r2SCAN run on Sn on Ga's site with added H near the interface of amorphous Al2O3 on β-Ga2O3(-201), 0.5 Å into β-Ga2O3 from interface 1 (remark: one site in one model; includes a wider rearrangement of the stack; not checked against measurements) finished: binding energy (positive if bound) relative to interstitial H 4.3 Å into the β-Ga2O3 (Fermi level at the CBM of β-Ga2O3) = 1.21 eV